Calculated properties

Q: What does HISS give for P on Si's site with added H near the interface of nitrided SiO2 on the polar faces of 4H-SiC (5.8 Å into the 4H-SiC from interface 1, the Si face, (0001), of 4H-SiC against nitrided SiO2) (remark: one site in one model; a metastable level in HSE06; the passivant doesn't stay bonded at the defect; the same calculation in HSE06 missed its lab check)?
A: The ε(+2/+1) − E_VBM, 4H-SiC is 1.87 eV.